Formula & System & Theory & Remark & Ge 3d5/2 core ionization energy (relative to the vacuum level of the surface with no adsorbate, calibrated using one experimental peak) [eV] & Ge 3d5/2 BE shift from the substrate signal [eV] \\
\hline
Ge(100)-(2×1):H with H–Ge–Ge–H dimers & surface Ge atom (bonded to H and 2 Ge, and to Cl of the adsorbate; level with the adsorbate-free surface's top heavy atom; one of 2 alike) beside reacted Cl2 (split into 2 × Cl (on Ge)), θ = 0.78 nm⁻² & HSE06 ΔSCF on r²SCAN+rVV10 geometries & a 3p hole stands in for the 3d one; other products may be lower & 34.45 & 0.75 \\